Simulation summary

crystal	space group	system	functional	result
Co2Al3Si (cobalt aluminum silicide)	Fd-3m, cubic	Fe incorporated on the Co sublattice, 1 in 8	DFT-r2SCAN	DOS near EF (about ±0.4 eV) 0.312 states/eV per atom
Pt5GeP	P4/mmm	-	BLYP	DOS near EF (about ±0.4 eV) 0.449 states/eV per atom
Li2CdGe (lithium cadmium germanide)	Fm-3m, cubic	(1 1 0) face, 6.7 Å film	PET-MAD-S 1.6 (machine-learned potential)	E_surf 0.67 J/m^2
HgGeF6	R-3	neutral F vacancy, 32-atom cell, from the pure elements	PET-MAD-S 1.6 (machine-learned potential)	energy of formation 3.44 eV